compound	system	theory	remark	result
bare Cu(100)	C atom (in CH3; bonded to 3 H, and to 2 Cu of the surface; one of 2 alike) of reacted InMe3 (split into CH3In (on Cu) and 2 × CH3 (on Cu)), coverage 0.99 per nm²	r²SCAN ΔSCF on r²SCAN+rVV10 geometries	not checked against measurements; other products may be lower	C 1s CLS (ref.: C bonded to 3 H and In in InMe3 gas, WF of adsorbate-free surface added) -1.30 eV; initial-state part of the C 1s shift (relative to C bonded to 3 H and In in gaseous InMe3, after adding the adsorbate-free surface's work function) 1.46 eV; final-state (screening) part of the C 1s shift (relative to C bonded to 3 H and In in gaseous InMe3, after adding the adsorbate-free surface's work function) -2.76 eV
(101̄0) surface of β-Si₃N₄ terminated by NH₂ (4.5 nm⁻²) and NH (4.5 nm⁻²)	etch step (*N)2SiF2 + H2O(g) → (*N)SiF2(OH) + *NH (H2O breaking the Si-N back bond; once the site has reacted with 1 HF), 1.32 nm² surface cell	HSE06-D3(BJ)//r²SCAN+rVV10	r2SCAN+rVV10 missed its lab check on barriers; a lower path may exist	activation energy from the adsorbed state 2.06 eV; ΔETS vs. isolated reactants 1.39 eV; backward barrier 1.75 eV